Simulation summary

Within HSE06, SbSe$_{2}$ in C2/m is found to have a calculated least direct gap of 1.33 eV.
BaGa12O19 in P63mc was studied in HSE06, where its calculated least direct gap equals 4.11 eV and its calculated band gap with spin-orbit coupling equals 4.08 eV.